Computed values

With DFT-HSE06, we obtain for a Sr–Li defect pair (Sr_Hf–Li_i) in monoclinic HfO2 (space group P2_1/c) (charge 0, spin 1/2, about C1 symmetry, nucleus: Li with 4 O at 1.83 to 2.01 Å and 3 Hf at 2.57 to 2.76 Å, part of the defect, 2.79 Å from the atom with the most spin) (remark: this charge is never the stable one) a smallest-magnitude principal value of the ⁷Li hyperfine tensor of 1.41 MHz, a ⁷Li A-tensor eigenvalue with the second-largest absolute value of -2.90 MHz and an A(⁷Li) principal value (largest in magnitude) of -4.11 MHz.